1. hexagonal MoPt3Pd3(0001) surface (space group P63/m), 11.2 Å film: r2SCAN+rVV10 surface energy 2.2 J/m2
2. kaliochalcite (KH3Cu2S2O10), neutral V_O defect (site 4 of 4), 36-atom cell: LDA+U (remark: doubtful) net spin moment of the cell 2 μB, largest spin moment on one atom 0.701 μB
3. orthorhombic RuIrCo3(0 1 0) surface (space group Imm2), 7.1 Å film: PBEsol mean distance to the nearest neighbour 2.447 Å, distance between the film's outermost nuclei 5.207 Å, shortest distance between two atoms 2.431 Å
4. tetragonal BaAg2Al2(1 0 0) surface (space group P4/nmm), 9.2 Å film: HSEsol (remark: doubtful: it includes the strain energy of another functional's geometry) surface energy 0.8 J/m2
5. GaAlSe3, neutral Al_Ga defect in a sheet, 60-atom cell: PBEsol electron affinity 4.1 eV
6. HfPd6In (space group P4/mmm): PET-OMat-S (machine-learned potential) volume 16 Å³/atom
7. tetragonal MgAu5Bi (space group P4/mmm), Li_Au defect (12-fold site), 1 in 20: r2SCAN+SOC density of states within about 0.4 eV of the Fermi level 0.340 states/eV per atom
8. trigonal CaZnO2(10-10) surface (space group P3121), 6.3 Å film: r²SCAN surface energy 1.1 J/m2
9. monoclinic Sc6SiSe3S2 (space group C2/m), In_Sc defect (site 2 of 2), 1 in 18: r2SCAN+D3(BJ) density of states within about 0.4 eV of the Fermi level 0.443 states/eV per atom
10. rhombohedral Ag3NO3Se (space group R3c), P_N defect, 1 in 4: LDA calculated widest gap near the Fermi level 0.575 eV, calculated gap between filled and empty levels 0.575 eV
11. LaPtPdIn (space group R3m): SOGGA density of states within about 0.4 eV of the Fermi level 0.509 states/eV per atom
12. tetragonal Ba2In4GeSn3 (space group P-4m2), neutral V_In defect (site 3 of 3), 30-atom cell: PBEsol density of states within about 0.4 eV of the Fermi level 0.416 states/eV per atom
13. chalcopyrite zinc tin arsenide (space group I-42d), Pb_Zn defect, 1 in 8: HSE06 (remark: doubtful: it includes the strain energy of another functional's geometry) substitution energy 2.3 eV
14. CuAl2Se4 (space group I-42m): SOGGA formation energy -0.5 eV/atom
15. orthorhombic NbMoSi (space group Pnma), neutral V_Mo defect, 24-atom cell, from the pure elements: r2SCAN+SOC (remark: doubtful: it includes the strain energy of another functional's geometry) formation energy 1.4 eV
16. TiCrIr6 (space group P4/mmm), Ru substituting for Ir (site 2 of 2), 1 in 24: r²SCAN (remark: doubtful) density of states within about 0.4 eV of the Fermi level 0.757 states/eV per atom, spin polarisation near the Fermi level 25.54 %, net spin moment of the cell 3.935 μB, largest spin moment on one atom 2.219 μB
17. Cu5Zn2Al, (100) surface slab, about 7 Å thick ({110} on the underlying tetragonal axes), with In for the outermost Al: PBEsol (remark: doubtful) density of states within about 0.2 eV of the Fermi level 0.340 states/eV per atom
18. monoclinic K2N2Cl (space group C2/m): PET-MAD-S 1.6 (machine-learned potential) bulk modulus 19 GPa
19. PdZrSb2, (100) surface slab, about 8 Å thick (on the ordered crystal's own axes), with As for the outermost Sb: HSE06 work function 4.5 eV
20. YbMn2Ge2 (space group I4/mmm), (100) surface, 3.9 Å film: r²SCAN (remark: 4f moments left out) net magnetic moment 1.4 μB/atom
21. orthorhombic KInS (space group Cmcm): PET-OMAD-S (machine-learned potential) formation energy -0.8 eV/atom
22. Zr2Rh2Au (space group P4/mbm): WC density of states within about 0.4 eV of the Fermi level 0.697 states/eV per atom
23. orthorhombic Sr2SiO4 (strontium orthosilicate) (space group Fddd): PBEsol shear modulus (Hill average) 30.78 GPa, Young's modulus (Hill average) 83.01 GPa, Poisson's ratio (Hill average) 0.349, longitudinal speed of sound in a polycrystal 5.596 km/s, transverse speed of sound in a polycrystal 2.698 km/s, elastic Debye temperature 366.1 K
24. trigonal TiNb7Al4C4 (space group P3m1): MVS density of states within about 0.4 eV of the Fermi level 0.348 states/eV per atom
25. hexagonal CrNi3 (space group P63/mmc), neutral V_Ni defect, 24-atom cell, Ni-rich: vdW-DF-cx (remark: doubtful: it includes the strain energy of another functional's geometry) formation energy 2.2 eV
26. cubic AuInSn(1 1 0) surface (space group F-43m), 4.7 Å film: r2SCAN+SOC work function 4.3 eV
27. InSnBr3 (space group R-3), (0001) surface, 14.2 Å film: PBEsol electron affinity 2.8 eV
28. As2OS2 (space group P1), sheet, 2 layers: HSE06+D3 mean electron effective mass 1.35 m_e
29. monoclinic CdSnO2 (space group Pm), neutral V_Cd defect (site 3 of 3), 24-atom cell, from the pure elements: MACE-MPA-0 (machine-learned potential) (remark: doubtful: it includes the strain energy of another functional's geometry) formation energy 0.7 eV
30. trigonal YNi3AuB (space group P-31m), C_B defect, 1 in 6: SCAN+rVV10 (remark: doubtful: it includes the strain energy of another functional's geometry) substitution energy 1.1 eV
31. AgSbTe2 (space group Fd-3m), (110) surface, 9.0 Å film: LDA (remark: doubtful: it includes the strain energy of another functional's geometry) surface energy 0.4 J/m2
32. cubic Ti4As3 (space group I-43d), neutral Ti_As defect, 28-atom cell, As-rich: PET-OMat-S (machine-learned potential) formation energy 4.7 eV